DFT results

r2SCAN+rVV10 gives Sn2TiS3Se3 (P3m1, No. 156) (at 1 GPa) a calculated electronic band gap of 0.46 eV.
HSE gives NbW4TiC6 (P-6m2, No. 187) a calculated electronic band gap of 0.00 eV.
r2SCAN+SOC predicts that NbCuAl (P4/nmm, No. 129) has an electronic density of states near the Fermi level (within about 0.2 eV) of 0.520 states/eV per atom.
Hartree-Fock predicts that La2Mn2O3Te2 (I4/mmm, No. 139) (-2.4% biaxial strain in the (100) plane) has a magnetic moment per atom of 0.00 μ_B/atom.
HSE gives Na2SrSnTe4 (I-42m, No. 121) (remark: without LO-TO splitting) a highest-frequency Γ mode without LO–TO splitting of 190 cm⁻¹.
HISS predicts that BaIn2PbO6 (R-3) (remark: without LO-TO splitting) has a highest-frequency Γ mode without LO–TO splitting of 561 cm⁻¹.
GGA-PBEsol gives Ag2In2SeS3 (C2) (+1.5% biaxial strain in the (001) plane) a strain energy E_s of 2.112 meV/atom and a mean biaxial stress (tension positive) of 0.916 GPa.
GGA-PBEsol gives TaRuSi (Cmcm, No. 63) an electronic density of states near the Fermi level (within about 0.2 eV) of 0.603 states/eV per atom, a Hill shear modulus of 117.5 GPa, a VRH Young's modulus of 305.3 GPa, an orientationally averaged unscreened plasma frequency of 4.462 eV, an orientationally averaged ρλ figure of merit of 11.03 10⁻¹⁶ Ω m² and a Poisson's ratio (Hill) of 0.299.
In experiments on BN (hexagonal, P63/mmc), the band gap is 5.9 eV. DD-PBE0 gives w-BN (P63mc) a calculated electronic band gap of 6.99 eV.
GFN1-xTB (tight binding) gives VPd7 (I4/mmm) (+2% uniaxial strain along [110]) a lowest zone-centre optic mode frequency (negative when imaginary) of 85.84 cm⁻¹.
r2SCAN+rVV10 predicts that HgGeS (P3m1, No. 156) (+1.2% biaxial strain in the (0001) plane) has an ε_zz (z normal to the (0001) plane) of -1.287 %.
PBEsol+SOC predicts that IrRhIn2 (Fm-3m, No. 225) has a volume of 16.4 A^3/atom.
LDA gives Ba2AlTaO6 (Fm-3m, No. 225) a volume of 12.3 A^3/atom.
PBEsol+DMFT gives CaScRh2 (P4/mmm, No. 123) a calculated electronic band gap of 0.00 eV.
r²SCAN gives HfTe (I41md, No. 109) (remark: without LO-TO splitting) a highest-frequency Γ mode without LO–TO splitting of 181 cm⁻¹.
r²SCAN gives Hf2Ti3NbN6 (P-6m2, No. 187) a volume of 10.4 A^3/atom.
GGA-PBEsol gives MgPb4Se5 (C2/m) (remark: doubtful) an average ε_∞ of 17.00, a mean κ_lat (T = 300 K) of 1.101 W m⁻¹ K⁻¹, an average κ_L at 300 K (isotopically pure) of 1.102 W m⁻¹ K⁻¹ and a static refractive index n(0) averaged over directions of 4.122.
GW (G₀W₀@PBEsol) predicts that BaSeI (C2/m, No. 12) has a calculated electronic band gap of 2.22 eV.
SevenNet-0 (machine-learned potential) gives PbGeSTe (Cm) (remark: doubtful: it relaxed to a cell whose proportions differ from the given one's by over 8%) a K_0 of 28 GPa.
Experiment gives Ga2O3 (β, C2/m) a highest zone-centre phonon of 766.7 cm⁻¹ (298 K, Ag(10), highest Raman-active mode). GGA-PBEsol predicts that Ga2O3 (P63/mmc, No. 194) (remark: without LO-TO splitting) has a highest-frequency Γ mode without LO–TO splitting of 696 cm⁻¹.
optB86b-vdW gives W2MoC3 (Cm) (remark: doubtful: it includes the strain energy of another functional's geometry) a formation energy from the elements of -0.23 eV per atom.
r2SCAN-L predicts that CsCl-type RuAl (-3% uniaxial strain along [111]) has a ρλ perpendicular to the c-axis of 5.628 10⁻¹⁶ Ω m², a ρλ along the c-axis of 5.564 10⁻¹⁶ Ω m², a strain energy E_s of 13.61 meV/atom and an axial stress under uniaxial loading (tensile positive) of -11.23 GPa.
GGA-PBEsol gives CaZnMg2O4 (Pmm2) a volume of 10.5 A^3/atom.
PET-OMAD-S (machine-learned potential) predicts that KYS2 (R-3m, No. 166) (-1% biaxial strain in the (11-20) plane) has a lowest zone-centre optic mode frequency (negative when imaginary) of 106.6 cm⁻¹.